SrLa2P2N6 (P-1) by r²SCAN+SOC => valence spin splitting 0.00 meV, valence spin splitting coefficient α 0.00 eV Å, conduction spin splitting 0.00 meV, conduction spin splitting coefficient α 0.00 eV Å
Rb2HI (R-3m) by r²SCAN+SOC => valence spin splitting 0.00 meV, valence spin splitting coefficient α 0.00 eV Å, conduction spin splitting 0.00 meV, conduction spin splitting coefficient α 0.00 eV Å
Rb2SiTeSeS (C2/m) by r²SCAN+SOC => valence spin splitting 0.00 meV, valence spin splitting coefficient α 0.00 eV Å, conduction spin splitting 0.00 meV, conduction spin splitting coefficient α 0.00 eV Å
Na2Nb2(P2O7)3 (P63/m) by r²SCAN+SOC => valence spin splitting 0.00 meV, valence spin splitting coefficient α 0.00 eV Å, conduction spin splitting 0.00 meV, conduction spin splitting coefficient α 0.00 eV Å
Ba4KAs3O (I4/mcm, No. 140) by r²SCAN+SOC => valence spin splitting 0.00 meV, valence spin splitting coefficient α 0.00 eV Å, conduction spin splitting 0.00 meV, conduction spin splitting coefficient α 0.00 eV Å
C30H48O2 (P-1, No. 2) by r²SCAN+SOC => valence spin splitting 0.00 meV, valence spin splitting coefficient α 0.00 eV Å, conduction spin splitting 0.00 meV, conduction spin splitting coefficient α 0.00 eV Å
USr2Na2S6 (C2/m, No. 12) by r²SCAN+SOC => valence spin splitting 0.00 meV, valence spin splitting coefficient α 0.00 eV Å, conduction spin splitting 0.00 meV, conduction spin splitting coefficient α 0.00 eV Å
Sn2ScRbF8 (P-1, No. 2) by r²SCAN+SOC => valence spin splitting 0.00 meV, valence spin splitting coefficient α 0.00 eV Å, conduction spin splitting 0.00 meV, conduction spin splitting coefficient α 0.00 eV Å
C17H13Cl2NO4 (P-1, No. 2) by r²SCAN+SOC => valence spin splitting 0.00 meV, valence spin splitting coefficient α 0.00 eV Å, conduction spin splitting 0.00 meV, conduction spin splitting coefficient α 0.00 eV Å
YBaTe2F (P4/mmm, No. 123) by r²SCAN+SOC => valence spin splitting 0.00 meV, valence spin splitting coefficient α 0.00 eV Å, conduction spin splitting 0.00 meV, conduction spin splitting coefficient α 0.00 eV Å
Sn2ZrO6 (P-31m, No. 162) by r²SCAN+SOC => valence spin splitting 0.00 meV, valence spin splitting coefficient α 0.00 eV Å, conduction spin splitting 0.00 meV, conduction spin splitting coefficient α 0.00 eV Å
Au2CaF8 (I422, No. 97) by r²SCAN+SOC => valence spin splitting 11 meV, valence spin splitting coefficient α 0.11 eV Å, conduction spin splitting 1 meV